Simulation summary

## CoPdPt6Si4 (Pm, No. 6)
PET-OMat-S (machine-learned potential) results
bulk modulus B: 174 GPa

## ZrTaC2 (R-3m, No. 166), 2 + 2 superlattice
PET-OMAD-S (machine-learned potential) results
bulk modulus B: 257 GPa